Simulation summary

| Compound | Case | Functional | Remark | Energy change from the bare film (per NH3 taken up, negative if favorable) [eV] |
|---|---|---|---|---|
| polar o-phase (Pca21) Hf0.5Zr0.5O2 (101) film with 8 layers of metal ions and vacuum on both sides | Ps along c, interleaved Hf and Zr atomic layers, double-sided NH3 adsorption, 3 per side per 37 Å² cell | one-shot HSE06 on r2SCAN+rVV10 orbitals and geometries | not checked against measurements; includes the effect of the field from its faces' net charge; the bare film is only metastable; it may have no barrier to the lower form; only metastable | -0.882 |